When Zn<sub>6</sub>CdO<sub>7</sub> (Imm2) is calculated with r2SCAN+D3(BJ), the calculated max. energy gap near E<sub>F</sub> is 0.877 eV and the calculated highest occupied to lowest unoccupied eigenvalue gap is 0.877 eV. When WYN<sub>2</sub>(001) (Pnma) (10.4 Å film) is calculated with PBEsol, the workfunction is 4.4 eV.